First-principles data

[r²SCAN+rVV10] glassy SiO_x at x = 1.75 (Si40O70 structural model), reaction Si-Si + HBr → Si-Br + H-Si of one molecule with one Si-Si bond, at one 2.3 Å bond picked for a low product, with the attacked Si bonded to 3 O and 1 Si, and the leaving Si to 3 O and 1 Si at angles of 110°, 110° and 111° to the bond, at the transition state (remark: the glass is a bond-switching model; other bonds change too): partial charge of the attacked silicon from Bader analysis = 2.96 e, Bader charge on the leaving Si atom = 2.65 e, net atomic charge of the molecule's Br from Bader analysis = -0.39 e, q_Bader(transferred H) = -0.36 e
[r²SCAN+rVV10] Al2SiO5 in the amorphous state, reaction Si-O + H2 → Si-H + H-O of one molecule with one Si-O bond, bond length 1.57 Å, one bond selected for a low transition-state energy, attacked Si (CN: 4 O), leaving O (CN: 1 Si, 1 Al) at 121° to the Si–O bond, molecule beside the bond, not yet reacted (remark: a learned potential made the glass): partial charge of the attacked silicon from Bader analysis = 3.24 e, Bader charge on the leaving O atom = -1.62 e, net Bader charge on the reacting molecule's attacking H = 0.00 e, q_Bader(transferred H) = -0.02 e
[r²SCAN+rVV10] borosilicate glass with a 4:15 molar ratio of boron to silicon (model composition Si30B8O72), reaction Si-O + NH3 → Si-NH2 + H-O of one molecule with one Si-O bond, in the activated complex for reaction at Si in 4-fold O coordination, cleaving a typical 1.61 Å bond to O that links 2 Si at an angle of 144° (remark: the glass is a bond-switching model): partial charge of the attacked silicon from Bader analysis = 3.24 e, Bader charge on the leaving O atom = -1.51 e, net atomic charge of the molecule's N from Bader analysis = -1.52 e, q_Bader(transferred H) = 0.57 e
[r²SCAN+rVV10] Zn2SiO4 in the amorphous state, reaction Si-O + HCl → Si-Cl + H-O of one molecule with one Si-O bond, one 1.63 Å Si–O bond chosen for a low transition state, attacked Si bonded to 4 O, leaving O bonded to 1 Si and 2 Zn at 98° and 110° to the bond, in the product (remark: a learned potential made the glass; other bonds change too; the molecule splits at another bond first): partial charge of the attacked silicon from Bader analysis = 3.15 e, Bader charge on the leaving O atom = -1.27 e, net atomic charge of the molecule's Cl from Bader analysis = -0.74 e, q_Bader(transferred H) = 0.59 e
[r²SCAN+rVV10] Hf2Si2O5N2 in the amorphous state, reaction Si-N + H2 → Si-H + H-N of one molecule with one Si-N bond, at one 1.71 Å bond picked for a low transition state, with the attacked Si bonded to 2 O and 2 N, and the leaving N to 1 Si and 3 Hf at angles of 84°, 123° and 134° to the bond, before the molecule comes (remark: a learned potential made the glass): partial charge of the attacked silicon from Bader analysis = 3.17 e, Bader charge on the leaving N atom = -1.94 e
[r²SCAN+rVV10] carbon-doped oxide (SiCOH) with one CH3 for every three Si (amorphous Si30C10O55H30 model), reaction Si-CH3 + HBr → Si-Br + CH4 of one molecule with one Si-CH3 bond, one bond picked for low TS energy, initial length 1.83 Å, attacked Si coordination: 3 O + 1 C, leaving C coordination: 3 H + 1 Si (110°, 110°, 112° to the bond), values for the product (remark: the glass is a bond-switching model): partial charge of the attacked silicon from Bader analysis = 3.17 e, net atomic charge of the molecule's Br from Bader analysis = -0.71 e
[r²SCAN+rVV10] MgSiO3 in the amorphous state, reaction Si-O + H2 → Si-H + H-O of one molecule with one Si-O bond, at one 1.62 Å bond picked for a low product, with the attacked Si bonded to 4 O, and the leaving O to 1 Si and 2 Mg at angles of 91° and 170° to the bond, in the product (remark: a learned potential made the glass; other bonds change too): partial charge of the attacked silicon from Bader analysis = 3.11 e, Bader charge on the leaving O atom = -1.43 e, net Bader charge on the reacting molecule's attacking H = -0.75 e, q_Bader(transferred H) = 0.61 e
[r²SCAN+rVV10] hydrogenated amorphous silicon carbonitride (SiCN:H) with 21% H (modelled as Si46N32C26H28), reaction Si-H + H2 → Si-H + H2 of one molecule with one Si-H bond, at one 1.46 Å bond picked as typical, with the attacked Si bonded to 1 H and 3 N, and the leaving H to 1 Si, before the molecule comes (remark: the glass is a bond-switching model): partial charge of the attacked silicon from Bader analysis = 2.98 e, Bader charge on the leaving H atom = -0.67 e
[r²SCAN+rVV10] amorphous Si4O5N2, reaction Si-O + HBr → Si-Br + H-O of one molecule with one Si-O bond, at one 1.61 Å bond picked as typical, with the attacked Si bonded to 3 O and 1 N, and the leaving O to 2 Si at an angle of 149° to the bond, before the molecule comes (remark: a learned potential made the glass): partial charge of the attacked silicon from Bader analysis = 3.23 e, Bader charge on the leaving O atom = -1.64 e
[r²SCAN+rVV10] hydrogenated amorphous silicon carbide (SiC:H) with 42% H (modelled as Si40C44H60), reaction Si-Si + H2S → Si-SH + H-Si of one molecule with one Si-Si bond, at one 2.4 Å bond picked for a low transition state, with the attacked Si bonded to 3 C and 1 Si, and the leaving Si to 3 C and 1 Si at angles of 96°, 101° and 118° to the bond, with the molecule beside it, before it reacts (remark: the glass is a bond-switching model): partial charge of the attacked silicon from Bader analysis = 2.11 e, Bader charge on the leaving Si atom = 2.01 e, net atomic charge of the molecule's S from Bader analysis = 0.00 e, q_Bader(transferred H) = 0.00 e
[r²SCAN+rVV10] OH-containing amorphous SiO2 (OH/Si molar ratio 1/6, cell composition Si36O75H6), reaction Si-O + HBr → Si-Br + H-O of one molecule with one Si-O bond, one typical site, d(Si–O) = 1.61 Å, ∠Si–O–Si = 170°, attacked Si coordination 4 O, leaving O coordination 2 Si, molecule not yet present (remark: the glass is a bond-switching model): partial charge of the attacked silicon from Bader analysis = 3.28 e, Bader charge on the leaving O atom = -1.64 e